DFT results

Formula  Symmetry  Case  Theory  Result
BaGe4O9  P321  -  Boltzmann equation in the hybrid HSE06  mean phonon Γ/ω (HSE06, 300 K) 1.4 %
LaCr3(BO3)4  R32  -  Boltzmann equation in the hybrid HSE06  mean phonon Γ/ω (HSE06, 300 K) 0.9 %
beta-PbTeO$_{3}$  -  -  Boltzmann equation in the hybrid HSE06  mean phonon Γ/ω (HSE06, 300 K) 9.9 %
GdMoO4Cl  C2/m  -  Boltzmann equation in the hybrid HSE06  mean phonon Γ/ω (HSE06, 300 K) 4.0 %
TlCuF6  R-3  temperature: 300  Boltzmann equation in the hybrid HSE06  mean phonon Γ/ω (HSE06, 300 K) 3.8 %; ratio of coherences' conductivity κ$_{C}$ to total lattice thermal conductivity at room temperature (Boltzmann equation, HSE06) 6.41 %
wolframite-type MnMoO$_{4}$  #13  -  Boltzmann equation in the hybrid HSE06  mean phonon Γ/ω (HSE06, 300 K) 3.4 %
aragonite (CaCO$_{3}$)  -  -  Boltzmann equation in the hybrid HSE06  mean phonon Γ/ω (HSE06, 300 K) 11.4 %
CaZrGe$_{2}$O$_{7}$  #5  -  Boltzmann equation in the hybrid HSE06  mean phonon Γ/ω (HSE06, 300 K) 10.8 %
pyrochlore Y$_{2}$Hf$_{2}$O$_{7}$  #227  -  Boltzmann equation in the hybrid HSE06  mean phonon Γ/ω (HSE06, 300 K) 25.2 %
Ba(N3)Cl  P21/m  -  Boltzmann equation in the hybrid HSE06  mean phonon Γ/ω (HSE06, 300 K) 8.9 %
TlCuZrS$_{3}$  #63  -  Boltzmann equation in the hybrid HSE06  mean phonon Γ/ω (HSE06, 300 K) 8.2 %
Sc2SiS  R-3m  temperature: 300  Boltzmann equation in the hybrid HSE06  mean phonon Γ/ω (HSE06, 300 K) 0.7 %; ratio of coherences' conductivity κ$_{C}$ to total lattice thermal conductivity at room temperature (Boltzmann equation, HSE06) 0.84 %
Sc$_{3}$AgS  #63  temperature: 300  Boltzmann equation in the hybrid HSE06  mean phonon Γ/ω (HSE06, 300 K) 1.3 %; ratio of coherences' conductivity κ$_{C}$ to total lattice thermal conductivity at room temperature (Boltzmann equation, HSE06) 3.25 %
LaAgTiO$_{4}$  #129  -  Boltzmann equation in the hybrid HSE06  mean phonon Γ/ω (HSE06, 300 K) 22.1 %
Ca$_{5}$VO$_{6}$  #12  temperature: 300  Boltzmann equation in the hybrid HSE06  mean phonon Γ/ω (HSE06, 300 K) 1.4 %
TlCuHfS3  Cmcm  -  Boltzmann equation in the hybrid HSE06  mean phonon Γ/ω (HSE06, 300 K) 8.6 %
La$_{4}$Si$_{3}$  #220  -  Boltzmann equation in the hybrid HSE06  mean phonon Γ/ω (HSE06, 300 K) 2.0 %
LaEuAlO4  I4mm  temperature: 300  Boltzmann equation in the hybrid HSE06  mean phonon Γ/ω (HSE06, 300 K) 2.4 %; ratio of coherences' conductivity κ$_{C}$ to total lattice thermal conductivity at room temperature (Boltzmann equation, HSE06) 4.35 %
NdAlGe  #109  -  Boltzmann equation in the hybrid HSE06  mean phonon Γ/ω (HSE06, 300 K) 0.7 %
HfV$_{2}$O$_{6}$  #31  temperature: 300  Boltzmann equation in the hybrid HSE06  mean phonon Γ/ω (HSE06, 300 K) 3.1 %; HSE06 coherence fraction κ$_{C}$/(κ$_{P}$ + κ$_{C}$) at room temperature 15.07 %
Mn2VO5  C2/m  temperature: 300  Boltzmann equation in the hybrid HSE06  mean phonon Γ/ω (HSE06, 300 K) 4.9 %; ratio of coherences' conductivity κ$_{C}$ to total lattice thermal conductivity at room temperature (Boltzmann equation, HSE06) 19.32 %